Simulation summary

Calculations on Hf3S4Se2 (P-3m1) with PBE+D3(BJ) yield a bulk modulus of 37 GPa. Calculations on ZnCd2SeTe2 (Imm2) ((100)-plane biaxial strain: +1%) with SevenNet-0 (machine-learned potential) yield a volume of 32.1 Å³/atom. With DFT-r2SCAN, we obtain for ZrTiO4 (P21) (remark: doubtful) a mean electron mass of 4.20 m_e. Calculations on PbTiN2 (P4/nmm) (-2.4% biaxial strain in the (100) plane) with DFT-r2SCAN yield an energy relative to the unstrained cell of 10.42 meV/atom and a mean in-plane stress, positive in tension of -4.916 GPa.